* Ag2BaS3SeSi (Cm): HLE16 hole mass (harmonic mean over directions) 0.711 m_e
* AuBr2Rb3 (I4/mmm): GGA-PBEsol hole mass (harmonic mean over directions) 1.152 m_e, shear modulus (Hill average) 6.25 GPa, Young's modulus (Hill average) 16.15 GPa, elastic constant C11 20.91 GPa, elastic constant C12 14.36 GPa
* HfTiSe3S (C2): r2SCAN+rVV10 (remark: doubtful: the gap is so narrow that the bands may be inverted) hole mass (harmonic mean over directions) 0.226 m_e
* CdCl6CsY (P312): LDA (remark: doubtful) hole mass (harmonic mean over directions) 5.849 m_e
* CdPb3S4 (R-3m): GGA-PBEsol hole mass (harmonic mean over directions) 0.281 m_e, shear modulus (Hill average) 26.53 GPa, Young's modulus (Hill average) 70.12 GPa, elastic constant C11 96.18 GPa, elastic constant C12 49.46 GPa
* Ba2CdO3 (Immm): TASK hole mass (harmonic mean over directions) 1.340 m_e
* AsFrNa2S4 (I-42m): GGA-PBEsol hole mass (harmonic mean over directions) 1.259 m_e, shear modulus (Hill average) 8.85 GPa, Young's modulus (Hill average) 23.53 GPa, elastic constant C11 45.09 GPa, elastic constant C12 21.27 GPa
* BaClO2Y (P4mm): r²SCAN (remark: doubtful: two programs disagree under PBEsol) hole mass (harmonic mean over directions) 4.431 m_e
* BiBrCa4Te2 (I4/mmm): r²SCAN hole mass (harmonic mean over directions) 0.506 m_e
* BaCd2O3 (P-3m1): LAK (remark: doubtful) hole mass (harmonic mean over directions) 1.140 m_e
* In5P2As3 (I-4m2): PBEsol+D3(BJ) (remark: doubtful: the gap is so narrow that the bands may be inverted) hole mass (harmonic mean over directions) 0.049 m_e
* CdGaAsS (R3m): TASK hole mass (harmonic mean over directions) 0.194 m_e